Calculated properties

| Crystal | Space group | System | Functional | Remark | Result |
|---|---|---|---|---|---|
| Fe7Ni2 | P-3m1 | +3.6% biaxial strain in the (0001) plane | HISS | doubtful: the cells may be in different spin or electronic states, so their differences needn't come from the stated change | density of electronic states g(E) within roughly 0.2 eV on either side of the Fermi level 0.240 states/eV per atom; spin polarisation of the electronic states near the Fermi level -18.11 %; largest local spin magnetic moment μ_spin 3.233 μ_B |
| Bi3Sb2Se2 | C2/m | - | r2SCAN | - | density of electronic states g(E) within roughly 0.2 eV on either side of the Fermi level 0.273 states/eV per atom |
| Pd₄Ca₂As₃Sb | P-4m2 | same cell size and shape as Ba₂Pd₄As₃Sb | HSE12s | - | density of electronic states g(E) within roughly 0.2 eV on either side of the Fermi level 0.407 states/eV per atom |
| Al₄CoRu₅ | P4/mmm | - | PBEsol | - | density of electronic states g(E) within roughly 0.2 eV on either side of the Fermi level 0.919 states/eV per atom; spin polarisation of the electronic states near the Fermi level -2.99 %; largest local spin magnetic moment μ_spin 1.176 μ_B |
| Si₅GeC₄ | Imm2 | +2% axial strain in the [100] direction | LDA+SOC | - | density of electronic states g(E) within roughly 0.2 eV on either side of the Fermi level 0.074 states/eV per atom |
| CoGe | P6/mmm | - | r2SCAN | - | density of electronic states g(E) within roughly 0.2 eV on either side of the Fermi level 0.368 states/eV per atom; modulus of rigidity (Hill average) 105.7 GPa; aggregate Young's modulus Y (VRH) 264.7 GPa; elastic modulus C11 326.0 GPa; elastic modulus C12 121.7 GPa; elastic modulus C13 87.94 GPa |
| Ta₅Sb | Cmmm | P = 0.5 GPa | SCAN+rVV10 | - | density of electronic states g(E) within roughly 0.2 eV on either side of the Fermi level 0.671 states/eV per atom |
| TiSc₂Mg₂ | I4/mmm | - | TPSS | - | density of electronic states g(E) within roughly 0.2 eV on either side of the Fermi level 0.833 states/eV per atom |
| PbSiCSn | Pmm2 | on the lattice of GeSiCSn | optB88-vdW | - | density of electronic states g(E) within roughly 0.2 eV on either side of the Fermi level 0.215 states/eV per atom |
| Pd₅Ag₃ | Imm2 | - | r2SCAN | - | density of electronic states g(E) within roughly 0.2 eV on either side of the Fermi level 0.801 states/eV per atom |
| A7 P | R-3m | - | rev-vdW-DF2 | - | density of electronic states g(E) within roughly 0.2 eV on either side of the Fermi level 0.145 states/eV per atom |
| GaCdTiMg | Pmmm | biaxial ε∥ = -1%, (010) plane | LAK | - | density of electronic states g(E) within roughly 0.2 eV on either side of the Fermi level 0.443 states/eV per atom; average Fermi velocity 4.589 10⁵ m/s |